First-principles data

NaSr2InI5Br (space group P1) by PBEsol+D3 (remark: doubtful: it includes the strain energy of another functional's geometry) -> ΔH_mix relative to NaSr2InBr6 (R3) and NaSr2InI6 (R3) 0.125 meV per atom